Within DFT (PBEsol), orthorhombic Y$_{2}$Ir$_{2}$Co (Immm) (at 15 GPa) is found to have a net spin moment of 0.17 Bohr magnetons per atom.

cubic UCo$_{2}$ (Fd$\bar{3}$m) was studied in DFT (PBEsol), where its net spin moment equals 0.20 Bohr magnetons per atom.

Within r2SCAN meta-GGA, cubic HfMnPtRh (F$\bar{4}$3m) is found to have a net spin moment of 1.25 Bohr magnetons per atom.

tetragonal PtCoCu$_{6}$ (P4/mmm) (+2.4% biaxial strain in the (001) plane, other dimensions held) was studied in DFT (PBEsol), where its net spin moment equals 0.18 Bohr magnetons per atom.

cubic Rb$_{4}$MoS$_{4}$ (P$\bar{4}$3m) (+2.4% shear strain between [110] and [001]) was studied in r2SCAN meta-GGA, where its net spin moment equals 0.22 Bohr magnetons per atom.

Within DFT (PBEsol), Co6AgCu (C2/m) is found to have a net spin moment of 1.25 Bohr magnetons per atom.

Within HSE06 hybrid DFT, tetragonal Eu$_{2}$Zn$_{7}$Al (P$\bar{4}$m2) (-1% uniaxial strain along [110]) is found to have a net spin moment of 1.45 Bohr magnetons per atom.

Within DFT (PBEsol), orthorhombic PtCoNi$_{2}$Al$_{4}$ (Amm2) is found to have a net spin moment of 0.05 Bohr magnetons per atom.

Within MS1, hexagonal HfFeAs (P$\bar{6}$2m) (remark: not the ground state) is found to have a net spin moment of 0.48 Bohr magnetons per atom.

PtNi7 (Cmmm) was studied in r2SCAN meta-GGA, where its net spin moment equals 0.69 Bohr magnetons per atom.

Within r2SCAN meta-GGA, rhombohedral CrTi$_{2}$MoN$_{4}$ (R3m) (on the lattice of CrTi2ZrN4) (remark: doubtful) is found to have a net spin moment of 0.24 Bohr magnetons per atom.

rhombohedral BaVCl$_{6}$ (R$\bar{3}$) (spins parallel) was studied in r2SCAN meta-GGA, where its net spin moment equals 0.12 Bohr magnetons per atom.